Computed values

Au in Fm-3m, #225, intrinsic stacking fault (ISF) on (111), 3% compressive strain normal to the plane, including the work done against the constant normal stress by DFT-r2SCAN (remark: not checked against measurements) → fault energy per unit area 61.3 mJ/m²
unsupported (010) nanosheet comprising 2 cationic layers of orthorhombic Pca21-Hf0.5Zr0.5O2, polar axis along c, alternating Hf and Zr planes, 2 H2O adsorbed per 27 Å² surface cell on each side by one-shot HSE06 on r2SCAN+rVV10 orbitals and geometries (remark: the same calculation in r2SCAN+rVV10 missed its lab check) → surface formation energy (mean of both faces, relative to the crystal and free H2O at 0 K) -0.02 J/m2
gas-phase reaction BMe2(NHMe) → BHMe2 + HN=CH2 by r2SCAN-D4//PBE0-D3(BJ) (remark: not checked against measurements; the saddle lies below the separated products) → one-step enthalpy of the transition state relative to the reactants at 298 K 248.0 kJ/mol
splitting of cyclo[CH(SiH3)CHCHCHCH]* into cyclopentadienyl* and SiH3* on C54-type TiSi2(111) with Si termination by harmonic transition-state theory on RPBE//rev-vdW-DF2 → log10 γ at 300 °C, γ = reaction probability per gas-surface collision -12.7
reaction CO* → C* + O* on Si-terminated Mo3Si(110) by rev-vdW-DF2 (remark: a much lower path may exist) → stretched C-O bond length in the TS geometry (bond breaking) 1.88 Å, imaginary frequency of the transition state (magnitude, rigid slab) 419 cm^-1, net atomic Bader charges summed over the adsorbate in the transition state -2.24 e, ZPE correction to the forward barrier -0.07 eV
SiH2Br2 adsorbed on hydroxylated α-Al2O3(0001), with 15.3 bridging OH per nm², coverage 0.73 per nm², intact by ωB97M-V//r2SCAN+rVV10 (remark: not checked against measurements) → binding energy to the surface (negative if bound) -0.66 eV
AlTiN2 in I4_1/amd, #141, Al-site Sn, atomically ordered alloy by optB86b-vdW on r2SCAN geometries (remark: not checked against measurements) → solution energy of Sn relative to bulk Sn and bulk Al 5.58 eV
Si(100)-(2×1) with one Si–NH2 and one Si–H per dimer and all Si–NH2 sites along the same edge of the row, reaction NH2* + aniline → NHPh* + NH3, lateral cell area: 1.18 nm² by r2SCAN+rVV10 (remark: this method missed its lab check on barriers) → activation energy from the adsorbed state 1.46 eV, E_TS relative to the separated reactants 0.81 eV
PdAl in P213, antisite disorder, long-range order parameter 0.75, where 1 is ordered and 0 random, atoms at rest, averaged over directions by PBEsol + Kubo-Greenwood (remark: not checked against measurements) → electrical resistivity in the T → 0 limit 89.1 μΩ-cm
COS on θ = 0.25 ML O (fcc hollows, 2×2) on Ir(111), undissociated, 0.98 molecules/nm² by r2SCAN+rVV10 (remark: at best metastable, as a reacted form is lower in r2SCAN+rVV10) → q_ads (Bader, net) -0.23 e, adsorption-induced work function change 0.30 eV
F-terminated wurtzite ZnO(10-10) with 11.9 F/nm², reaction Zn(SCH3)2* → Zn vacancy + Zn(SCH3)2(g) at a top Zn atom (originally bonded to 4 F and 1 O), lateral cell area of 1.34 nm² by RPBE//r2SCAN+rVV10 (remark: not checked against measurements; the surface is metastable, as it has a lower form) → energy change on desorption of the etch product 1.31 eV
gaseous MoO(OEt)⁻, triplet, anion of: ethoxooxomolybdenum by PBE0-D3(BJ)//ωB97X-D3(BJ) (remark: the singlet is spin-contaminated, so the true gap is probably about twice this) → ΔE_elec(singlet − triplet) 0.28 eV
three-step thermal ALD of IrAl with Ir(CH2CHCH2)(CO)3, Al(CH3)2Cl and H2 pulses, in that order, on IrAl(110) with mixed Al–Ir termination, doses: 10 Pa for 2 s then 100 Pa for 10 s then 100 Pa for 10 s, with 5 s purges by a mean-field microkinetic model on rev-vdW-DF2 (worse than guessing on published processes) (remark: this model missed its lab check; growth from the precursor alone may be false; the model has no sink for the precursor's carbon, so any that stays limits growth; the precursor may go on decomposing, so the real window may end far lower; the film may be impure; by-products leave only because the model's crowding weakens their binding; the window has gaps) → low-temperature edge of the ALD window for temperatures scanned from 50 to 400 °C 125 °C
HfSiO4 in the amorphous state, reaction Si-O + H2O → Si-OH + H-O of one molecule with one Si-O bond, averaged over 3 representative bonds by r2SCAN on r2SCAN+rVV10 geometries (remark: barely checked against measurements; a learned potential made the glass; probably about 0.2 eV too low, to judge by coupled cluster on molecules; the search is unsure in glasses with a metal; at some sites the attacked bond doesn't fully break; at some sites it includes the molecule's move from another atom, where it may react more easily) → E_a (from the molecule's lowest state next to the bond) 1.88 eV
the gas-phase dissociative ionization e⁻ + Pt(CO)3(NH3) → Pt(CO)2(NH3) + CO⁺ + 2 e⁻ by ωB97M-V//ωB97X-D3(BJ) (remark: not checked against measurements) → reaction threshold energy from thermochemistry at 0 K 14.88 eV
hydroxylated monoclinic ZrO2(-111), with 4.5 bridging OH per nm², reaction O-H* + HfCl4 → O-HfCl3* + HCl at a full inhibitor layer of butanal (bound by butanal + H* → C4H9O*; 3.0 per nm²), less one molecule per cell,, 1.33 nm² cell, gas at 10 Pa by transition-state theory on rev-vdW-DF2//r2SCAN+rVV10 (remark: not checked against measurements; from a constrained structure, not a true saddle; the true top may be higher; with estimated vibrations) → Arrhenius activation energy at 250 °C, relative to the adsorbed state 0.49 eV, common logarithm of the forward reaction rate coefficient (per second, from the adsorbed state) at 250 °C 8.4, log10 of the reaction probability at 250 °C 0.0